Computed values

Q: What does LDA give for AgAuSnO₂ (C2/c)?
A: The theoretical minimum vertical band gap is 0.836 eV.

Task: estimate the HSE06+D3(BJ) result for CH₆F₆N₃As (R3̄m).
Answer: theoretical minimum vertical band gap 5.550 eV

Task: estimate the GW (G0W0@r²SCAN) result for a free-standing 2D crystal of In₂Si₂P₃Br₃.
Answer: theoretical minimum vertical band gap 3.171 eV

Task: estimate the r2SCAN result for Sc₂SnTeSe₄ (P1).
Answer: theoretical minimum vertical band gap 1.480 eV

Task: estimate the HSE06 result for AlPb₂TaO₆ (I4/m) (at 6 GPa).
Answer: theoretical minimum vertical band gap 3.751 eV

Q: What does WC give for K₅AuO₂Se (P4/mmm)?
A: The theoretical minimum vertical band gap is 1.795 eV.

Task: estimate the r2SCAN result for Mg₂Ge₂Sb₃P (C2).
Answer: theoretical minimum vertical band gap 0.921 eV

Task: estimate the rSCAN result for pyrite-type magnesium ditelluride.
Answer: theoretical minimum vertical band gap 1.408 eV

Q: What does evGW0@r²SCAN give for SrCF (C2/m) (-3% biaxial strain in the (001) plane)?
A: The theoretical minimum vertical band gap is 6.927 eV.

Task: estimate the HSE06 result for CuSc₄AlTe₈ (P4̄2m).
Answer: theoretical minimum vertical band gap 1.600 eV

Q: What does HSEsol give for InSeBr (indium selenide bromide) (P3m1)?
A: The theoretical minimum vertical band gap is 2.451 eV and the median optical transition energy is 6.226 eV.

Q: What does HSE06 give for CsRb3Na2Li2Te4 (Fmm2)?
A: The theoretical minimum vertical band gap is 2.942 eV.